Computed values

Mg4IrAg [C2/m] was studied in DFT (r2SCAN), where its states at the Fermi level per eV per atom of its element (Ir 5d) equals 0.31 and its states at the Fermi level per eV per atom of its element (Ag 4d) equals 0.027.
Within DFT (r2SCAN), Ba2Sr3Al5Ge [P-6m2] is found to have a states at the Fermi level per eV per atom of its element (Ba 5d) of 0.14, a states at the Fermi level per eV per atom of its element (Sr 4d) of 0.25, a states at the Fermi level per eV per atom of its element (Al 3p) of 0.25, a states at the Fermi level per eV per atom of its element (Ge 4s) of 0.005 and a states at the Fermi level per eV per atom of its element (Ge 4p) of 0.27.
La3YCu2 [Pmc2_1] was studied in DFT (r2SCAN), where its states at the Fermi level per eV per atom of its element (La 5d) equals 0.90, its states at the Fermi level per eV per atom of its element (La 4f) equals 0.11, its states at the Fermi level per eV per atom of its element (Y 4d) equals 0.91 and its states at the Fermi level per eV per atom of its element (Cu 3d) equals 0.090.
CeCo2P2 [I4/mmm] was studied in DFT (r2SCAN), where its states at the Fermi level per eV per atom of its element (Ce 5d) equals 0.067, its states at the Fermi level per eV per atom of its element (Ce 4f) equals 0.66, its states at the Fermi level per eV per atom of its element (Co 3d) equals 0.080 and its states at the Fermi level per eV per atom of its element (P 3p) equals 0.035.
Within DFT (r2SCAN), YNi3AuB [P6/mmm] is found to have a states at the Fermi level per eV per atom of its element (Y 4d) of 0.51, a states at the Fermi level per eV per atom of its element (Ni 3d) of 0.41, a states at the Fermi level per eV per atom of its element (Au 5d) of 0.084 and a states at the Fermi level per eV per atom of its element (B 2p) of 0.33.
Within DFT (r2SCAN), AgZr3S6 [R-3] is found to have a states at the Fermi level per eV per atom of its element (Ag 4d) of 0.048, a states at the Fermi level per eV per atom of its element (Zr 4d) of 0.76 and a states at the Fermi level per eV per atom of its element (S 3p) of 0.10.
Cs2TlPbBr6 [P21/c] was studied in r2SCAN+rVV10, where its states at the Fermi level per eV per atom of its element (Tl 6s) equals 0.91, its states at the Fermi level per eV per atom of its element (Tl 6p) equals 0.026, its states at the Fermi level per eV per atom of its element (Pb 6s) equals 0.097, its states at the Fermi level per eV per atom of its element (Pb 6p) equals 0.17 and its states at the Fermi level per eV per atom of its element (Br 4p) equals 0.26.
BaSn6Te8 [P-3] was studied in r2SCAN+rVV10, where its states at the Fermi level per eV per atom of its element (Ba 5d) equals 0.31, its states at the Fermi level per eV per atom of its element (Sn 5s) equals 0.27, its states at the Fermi level per eV per atom of its element (Sn 5p) equals 0.095, its states at the Fermi level per eV per atom of its element (Te 5s) equals 0.014 and its states at the Fermi level per eV per atom of its element (Te 5p) equals 0.53.
Within DFT (r2SCAN), Mn3Rh [I4/mmm] is found to have a states at the Fermi level per eV per atom of its element (Mn 3d) of 0.33 and a states at the Fermi level per eV per atom of its element (Rh 4d) of 0.24.
Zr5Cu4Zn [P4/mmm] was studied in DFT (r2SCAN), where its states at the Fermi level per eV per atom of its element (Zr 4d) equals 0.85, its states at the Fermi level per eV per atom of its element (Cu 3d) equals 0.11 and its states at the Fermi level per eV per atom of its element (Zn 3d) equals 0.010.
Gd2PtAl4Ge2 [I4/mmm] was studied in DFT (r2SCAN), where its states at the Fermi level per eV per atom of its element (Gd 5d) equals 0.62, its states at the Fermi level per eV per atom of its element (Gd 4f) equals 0.073, its states at the Fermi level per eV per atom of its element (Pt 5d) equals 0.099, its states at the Fermi level per eV per atom of its element (Al 3p) equals 0.15, its states at the Fermi level per eV per atom of its element (Ge 4s) equals 0.016 and its states at the Fermi level per eV per atom of its element (Ge 4p) equals 0.27.
Within DFT (r2SCAN), Ta5W4Zn [P4/mmm] is found to have a states at the Fermi level per eV per atom of its element (Ta 5d) of 0.52, a states at the Fermi level per eV per atom of its element (W 5d) of 0.69 and a states at the Fermi level per eV per atom of its element (Zn 3d) of 0.021.